formula & system & method & remark & average bond length for the stretching mode [angstrom] \\
\hline
amorphous SiO$_{2}$ surface carrying 4.1 × 10¹⁴ OH/cm² & band of the Si-O stretch of O bonded to Hf and Si (one mode per cell) at the reacting site before the step O-H* + (O)2Hf(NEtMe)2* → (O)3Hf(NEtMe)* + HNEtMe (earlier: Hf(NEtMe)4 binds at O-H and loses NEtMe as HNEtMe, then the grafted group loses NEtMe as HNEtMe to another O-H), slab model with a cell area of 1.5 nm² & DFT (PBEsol) & one small patch, and a learned potential made the glass & 1.623 \\